DFT results

compound & system & functional & remark & lowest temperature of the ALD window (scanned from 50 to 400 °C) [°C] \\
\hline
thermal ALD of Ir on Ir(111) from Ir(Me-amd)(CO)2, then NH3 & doses: 10 Pa for 2 s then 100 Pa for 10 s, with 5 s purges, Me-amd: N,N'-dimethylacetamidinate & a mean-field microkinetic model on rev-vdW-DF2 (worse than guessing on published processes) & this model missed its lab check; the model has no sink for the precursor's carbon, so any that stays limits growth; rests on which adsorbates are assumed to crowd each other; the precursor may go on decomposing, so the real window may end far lower; the film may be impure; near this end, growth that counts as self-limited may still rise with the dose & 275 \\
RhCp(cod)/NH$_3$ thermal ALD process for Rh on Rh(111) & doses: 10 Pa for 2 s then 100 Pa for 10 s, with 5 s purges, cod: 1,5-cyclooctadiene & a mean-field microkinetic model on optB88-vdW//rev-vdW-DF2 (worse than guessing on published processes) & this model missed its lab check; the model has no sink for the precursor's carbon, so any that stays limits growth; near this end, the cycles swing, perhaps falsely, and their mean is taken & 400 \\
thermal ALD recipe for Ru on Ru(0001) that doses Ru(COD)(CO)$_3$ before O$_3$ & doses: 10 Pa for 2 s then 100 Pa for 10 s, with 5 s purges, cod: 1,5-cyclooctadiene & a mean-field microkinetic model on rev-vdW-DF2 (worse than guessing on published processes) & this model missed its lab check; the model has no sink for the precursor's carbon, so any that stays limits growth; rests on which adsorbates are assumed to crowd each other; the precursor may go on decomposing, so the real window may end far lower; the film may be impure; near this end, the cycles swing, perhaps falsely, and their mean is taken & 350 \\